DFT results

formula & system & method & remark & Marcus barrier for hole capture in charge state -3 [eV] \\
\hline
m-HfO2 & (C_{O} + H_{i}) complex, O site surrounded by 4 Hf atoms averaging 2.20 Å away, m_tot(q = -2) = 1 μB, m_tot(q = -3) = 0 μB & DD-r2SCAN & one charge is never the lowest (negative U); the pair isn't bound at some charges; the host also self-traps holes; such barriers missed their lab check, and real ones can be far lower & 1.81 \\